revPBE gives a 2D sheet of Al4InGaTe3Se3 (remark: doubtful: it includes the strain energy of another functional's geometry) a mixing enthalpy ΔH_mix with respect to In5GaTe3Se3 and Al5GaTe3Se3 in the same 2D structure of -3.866 meV per atom.